{"formula": "Pca21 ZrO2(100) on Pcca BiGaO3(100)", "xc": "r2SCAN+rVV10 with HSE06 band edges", "E_v(ZrO2) - E_v(BiGaO3) [eV]": -0.844, "E_c(ZrO2) - E_c(BiGaO3) [eV]": 1.72}
{"formula": "Ir(111) on top of scheelite-structured CaWO4(001)", "xc": "r2SCAN+rVV10", "remark": "this method failed a lab check: a work of adhesion's change between two substrates", "work of interfacial separation per unit area [J m⁻²]": 0.660, "effective work of adhesion min(W_sep, 2γ_metal) [J m⁻²]": 0.655, "Young contact angle θ_Y [deg]": 141}